Simulation summary

RPA@r2SCAN run on CuPt-ordered In0.5Ga0.5P finished: energy relative to the P-4m2 structure = 12.04 meV/atom
WC run on ZnBeS2 (Pmn21, no. 31) (remark: doubtful: it includes the strain energy of another functional's geometry) finished: energy relative to the P-4m2 structure = -7.07 meV/atom
rev-vdW-DF2 run on BeZnTe2 (Pmn21) (remark: doubtful: it includes the strain energy of another functional's geometry) finished: energy relative to the P-4m2 structure = -5.41 meV/atom
DFT-HSE06 run on AlAgSe2 (P42/m, no. 84) (remark: doubtful: it includes the strain energy of another functional's geometry) finished: energy relative to the P-4m2 structure = 8.13 meV/atom
DFT-HSE06 run on MgCdSe2 (Pmc21) (remark: doubtful: it includes the strain energy of another functional's geometry) finished: energy relative to the P-4m2 structure = -2.57 meV/atom
PET-MAD-S 1.6 (machine-learned potential) run on ordered CdS0.5Se0.5 (P3m1, no. 156) finished: energy relative to the P-4m2 structure = -0.19 meV/atom
PET-OMat-S (machine-learned potential) run on ordered Ga0.5Al0.5N (P3m1, no. 156) finished: energy relative to the P-4m2 structure = -6.04 meV/atom
DFT-HSE06 run on ordered Ga0.5Al0.5P (R3m, no. 160) (remark: doubtful: it includes the strain energy of another functional's geometry) finished: energy relative to the P-4m2 structure = -1.00 meV/atom